KTe2 (Imm2)
functional: r²SCAN
contrast of the reflectance between polarisations at 633 nm: 71 points

AgCa₂Cu₂LaO₆ (P4/mmm)
functional: r²SCAN
contrast of the reflectance between polarisations at 633 nm: 18 points
mean ε2 of the transitions between bands from 800 to 2500 nm: 0.5
mean absorption of a small sphere in water from 700 to 1350 nm: 30.6 μm² per μm³
mean absorption of a small sphere in water from 400 to 700 nm: 11.2 μm² per μm³

Cu₃GaS₄ (I-42m)
functional: r²SCAN
contrast of the reflectance between polarisations at 633 nm: 11 points
mean ε2 of the transitions between bands from 800 to 2500 nm: 8.9
mean absorption of a small sphere in water from 700 to 1350 nm: 37.4 μm² per μm³
mean absorption of a small sphere in water from 400 to 700 nm: 7.7 μm² per μm³

In2SnTa2O6 (Cmcm)
functional: r²SCAN+rVV10
contrast of the reflectance between polarisations at 633 nm: 65 points

ZrN (P63/mmc)
functional: r²SCAN+rVV10
contrast of the reflectance between polarisations at 633 nm: 15 points

NaO₉Sr₂Ta₃ (P-3c1)
functional: r²SCAN
contrast of the reflectance between polarisations at 633 nm: 3 points
mean ε2 of the transitions between bands from 800 to 2500 nm: 0.6
mean absorption of a small sphere in water from 700 to 1350 nm: 55.8 μm² per μm³
mean absorption of a small sphere in water from 400 to 700 nm: 5.1 μm² per μm³

N₃₆Sc₁₇Ti₁₈ (I-4m2), wavelength: 633, thickness: 10
functional: PBEsol
contrast of the reflectance between polarisations at 633 nm: 3 points
mean absorption of a small sphere in water from 400 to 700 nm: 12.7 μm² per μm³
mean absorption of a small sphere in water from 700 to 1350 nm: 19.6 μm² per μm³
mean ε2 of the transitions between bands from 800 to 2500 nm: 8.2

MgN₄Ti₃ (Pm-3m), wavelength: 633, thickness: 10
functional: PBEsol
contrast of the reflectance between polarisations at 633 nm: 0 points
mean absorption of a small sphere in water from 400 to 700 nm: 11.6 μm² per μm³
mean absorption of a small sphere in water from 700 to 1350 nm: 19.1 μm² per μm³
mean ε2 of the transitions between bands from 800 to 2500 nm: 4.5

C₈Cl₄Mo₂NO₂ (Amm2), wavelength: 633, thickness: 10
functional: PBEsol
contrast of the reflectance between polarisations at 633 nm: 73 points

BaBi₂KO₆ (Fm-3m)
functional: r²SCAN
contrast of the reflectance between polarisations at 633 nm: 0 points
redness a* less yellowness b*: 0.0

Bi₂Ga₃In₂O₁₁Sn (P3m1)
functional: r²SCAN
contrast of the reflectance between polarisations at 633 nm: 8 points
mean ε2 of the transitions between bands from 800 to 2500 nm: 1.7
mean absorption of a small sphere in water from 700 to 1350 nm: 22.4 μm² per μm³
mean absorption of a small sphere in water from 400 to 700 nm: 14.4 μm² per μm³

Au₂InLi₄Sn (P-4m2)
functional: r²SCAN
contrast of the reflectance between polarisations at 633 nm: 4 points

Ca₂O₇Te₂ (Fd-3m)
functional: r²SCAN
contrast of the reflectance between polarisations at 633 nm: 0 points

Ag₆Al₄Ge₂O₁₂Sr (C2/m)
functional: r²SCAN
contrast of the reflectance between polarisations at 633 nm: 60 points
mean ε2 of the transitions between bands from 800 to 2500 nm: 0.0
mean absorption of a small sphere in water from 700 to 1350 nm: 38.5 μm² per μm³
mean absorption of a small sphere in water from 400 to 700 nm: 4.7 μm² per μm³

Hf₃MgS₆ (C2/m)
functional: r²SCAN+rVV10
contrast of the reflectance between polarisations at 633 nm: 14 points
mean ε2 of the transitions between bands from 800 to 2500 nm: 0.3
mean absorption of a small sphere in water from 700 to 1350 nm: 20.3 μm² per μm³
mean absorption of a small sphere in water from 400 to 700 nm: 3.5 μm² per μm³

BiHfLa₂O₄ (P4/mmm)
functional: r²SCAN
contrast of the reflectance between polarisations at 633 nm: 21 points
mean ε2 of the transitions between bands from 800 to 2500 nm: 0.0
mean absorption of a small sphere in water from 700 to 1350 nm: 27.6 μm² per μm³
mean absorption of a small sphere in water from 400 to 700 nm: 4.5 μm² per μm³

AcNb2O6 (P4/mmm)
functional: r²SCAN
contrast of the reflectance between polarisations at 633 nm: 9 points

Ba7Bi8O24 (R32)
functional: r²SCAN
contrast of the reflectance between polarisations at 633 nm: 0 points
mean ε2 of the transitions between bands from 800 to 2500 nm: 1.9
mean absorption of a small sphere in water from 700 to 1350 nm: 35.3 μm² per μm³
mean absorption of a small sphere in water from 400 to 700 nm: 8.5 μm² per μm³

La2BiO2 (I4/mmm)
functional: r²SCAN
contrast of the reflectance between polarisations at 633 nm: 24 points
mean ε2 of the transitions between bands from 800 to 2500 nm: 0.3
mean absorption of a small sphere in water from 700 to 1350 nm: 28.0 μm² per μm³
mean absorption of a small sphere in water from 400 to 700 nm: 6.2 μm² per μm³

Bi₆Nd₁₄O₁₅ (Immm)
functional: r²SCAN
contrast of the reflectance between polarisations at 633 nm: 66 points
redness a* less yellowness b*: 37

rock-salt HfN (Fm-3m)
functional: r²SCAN
contrast of the reflectance between polarisations at 633 nm: 0 points

Ca₂Na₇Pd (P4/nmm)
functional: r²SCAN
contrast of the reflectance between polarisations at 633 nm: 3 points
mean ε2 of the transitions between bands from 800 to 2500 nm: 10.0
mean absorption of a small sphere in water from 700 to 1350 nm: 2.0 μm² per μm³
mean absorption of a small sphere in water from 400 to 700 nm: 118.6 μm² per μm³

B₆Be₁₂Si (Cm)
functional: r²SCAN
contrast of the reflectance between polarisations at 633 nm: 13 points
redness a* less yellowness b*: 35

C₁₆PSi₁₅ (I-43m)
functional: r²SCAN
contrast of the reflectance between polarisations at 633 nm: 0 points
mean ε2 of the transitions between bands from 800 to 2500 nm: 0.0
mean absorption of a small sphere in water from 700 to 1350 nm: 15.5 μm² per μm³
mean absorption of a small sphere in water from 400 to 700 nm: 1.6 μm² per μm³